revPBE gives TaNbC2 [P3m1] (on the lattice of TaNbN2) an average DOS within approximately ±0.2 eV of the Fermi level of 0.697 states/eV per atom. PBEsol gives orthorhombic Ti3TaSi4 [#25] (at the lattice parameters of ZrTi3Si4) an average DOS within approximately ±0.2 eV of the Fermi level of 0.637 states/eV per atom. PBE predicts that rhombohedral B2NAs [#160] has an average DOS within approximately ±0.2 eV of the Fermi level of 0.032 states/eV per atom. optB88-vdW predicts that fcc aluminum (initial structure: fcc) has an average DOS within approximately ±0.2 eV of the Fermi level of 0.408 states/eV per atom, a Fermi velocity averaged over the Fermi surface of 14.59 10⁵ m/s, a shear modulus (VRH average) of 18.49 GPa, a Young's modulus (Voigt–Reuss–Hill average) of 50.89 GPa and an energy relative to hcp of -31.28 meV per atom. Experiment gives it a shear modulus of 25 GPa (fcc, 298 K) and a Young's modulus of 70 GPa (fcc). PBEsol gives trigonal TaSi4C3Ge2 [#156] (under an applied pressure of 1 GPa) an average DOS within approximately ±0.2 eV of the Fermi level of 0.304 states/eV per atom. PBE predicts that tetragonal SnAlCu [#107] (at the lattice parameters of CuInSn) has an average DOS within approximately ±0.2 eV of the Fermi level of 0.461 states/eV per atom and a Fermi velocity averaged over the Fermi surface of 9.645 10⁵ m/s. RPBE gives orthorhombic Sn2Pb2Au [#41] an average DOS within approximately ±0.2 eV of the Fermi level of 0.492 states/eV per atom. PBE gives hexagonal Zr3P2S3 [#189] an average DOS within approximately ±0.2 eV of the Fermi level of 0.196 states/eV per atom. r2SCAN predicts that cubic VFeRu2 [#225] (at the lattice parameters of Ru2FeSn) has an average DOS within approximately ±0.2 eV of the Fermi level of 0.350 states/eV per atom, a Fermi velocity averaged over the Fermi surface of 3.698 10⁵ m/s, a spin polarization near EF of -28.36 % and a highest spin moment of any atom of 3.495 μB. revPBE+D3(BJ) gives hexagonal SnInLi [#194] (remark: doubtful) an average DOS within approximately ±0.2 eV of the Fermi level of 0.323 states/eV per atom. PBE predicts that rhombohedral TaScP2Cl2 [#166] has an average DOS within approximately ±0.2 eV of the Fermi level of 0.539 states/eV per atom. PBE predicts that beta-MgAgSb has an average DOS within approximately ±0.2 eV of the Fermi level of 0.297 states/eV per atom. LAK gives WPF [P-6m2] an average DOS within approximately ±0.2 eV of the Fermi level of 0.726 states/eV per atom. LAK gives InGa2Bi3 [P3m1] (at 1.5 GPa) an average DOS within approximately ±0.2 eV of the Fermi level of 0.065 states/eV per atom. vdW-DF-cx predicts that rhombohedral TiSTe [#160] (under an applied pressure of 2 GPa) has an average DOS within approximately ±0.2 eV of the Fermi level of 0.596 states/eV per atom and a Fermi velocity averaged over the Fermi surface of 1.692 10⁵ m/s. LDA gives rhombohedral PbHfCSn [#160] an average DOS within approximately ±0.2 eV of the Fermi level of 0.275 states/eV per atom.